First-principles data

Ba-Pd-Ag compound Ba3Pd2Ag7 (C2/m), neutral palladium vacancy, 36-atom cell, from the pure elements
functional: MACE-MPA-0 (machine-learned potential)
formation energy: 0.68 eV

AlGa4P4As (I-4), neutral lithium in an interstitial position, 30-atom cell, from the pure elements
functional: DFT-PBEsol
formation energy: 0.49 eV

Al3Ga4N3P4 (Cm), neutral aluminum vacancy (next to 1 N), 42-atom cell, from the pure elements
functional: PET-OMat-S (machine-learned potential)
formation energy: 3.55 eV

zinc bromide, neutral zinc vacancy in a sheet, 36-atom cell, Zn-rich
functional: PET-OMat-S (machine-learned potential)
formation energy: 3.97 eV

Ca-Cu-In compound CaCu4In8 (C2/m), neutral antisite copper on the indium sublattice (10-fold site), 26-atom cell, from the pure elements
functional: DFT-PBEsol
formation energy: -0.41 eV

Sr-Rh-Zn compound SrRh2Zn2 (I4/mmm), neutral antisite zinc on the rhodium sublattice (4-fold site), 30-atom cell, from the pure elements
functional: DFT-HSE06
remark: doubtful: it includes the strain energy of another functional's geometry
formation energy: 0.00 eV

hafnium rhodium boride HfRh3B (Pm-3m), neutral boron vacancy, 35-atom cell, from the pure elements
functional: SCAN+rVV10
remark: doubtful: it includes the strain energy of another functional's geometry
formation energy: 0.08 eV

barium scandium niobium oxide Ba3Sc2NbO9 (P-3m1), neutral barium vacancy (site 2 of 2), 30-atom cell, from the pure elements
functional: PET-OMAD-S (machine-learned potential)
formation energy: 9.48 eV

thallium gold oxide TlAu3O6 (C2/m), neutral helium in an interstitial position, 30-atom cell, from the pure elements
functional: r²SCAN+rVV10
formation energy: 0.49 eV

hafnium niobium titanium carbide Hf2NbTi2C5 (R-3m), neutral antisite titanium on the niobium sublattice, 40-atom cell, from the pure elements
functional: DFT-PBEsol
formation energy: -0.44 eV

barium lanthanum aluminum germanide BaLaAl2Ge2 (P-3m1), neutral lanthanum vacancy, 54-atom cell, from the pure elements
functional: DFT-HSE06
remark: doubtful: it includes the strain energy of another functional's geometry
formation energy: 3.84 eV

W-Mo-Pt compound W3Mo3Pt2 (P-4m2), neutral platinum vacancy (next to 8 Mo and 4 W), 32-atom cell, from the pure elements
functional: MS1
remark: doubtful: it includes the strain energy of another functional's geometry
formation energy: 4.72 eV

scandium antimonide (P6_3/mmc), neutral antisite scandium on the antimony sublattice (site 2 of 2), 32-atom cell, Sb-rich
functional: DFT-HSE06
remark: doubtful: it includes the strain energy of another functional's geometry
formation energy: 7.05 eV

ZnLaAsN (P6_3mc), neutral antisite nitrogen on the arsenic sublattice, 32-atom cell, from the pure elements
functional: DFT-HSE06
remark: doubtful: it includes the strain energy of another functional's geometry
formation energy: 1.83 eV

Fe-Pt compound Fe2Pt (Pnma), neutral platinum vacancy, 24-atom cell, Fe-rich
functional: DFT-HSE06
remark: doubtful: it includes the strain energy of another functional's geometry
formation energy: 1.33 eV

Ba2H3I (P-3m1), neutral iodine vacancy, 24-atom cell, from the pure elements
functional: DFT-r2SCAN
formation energy: 4.06 eV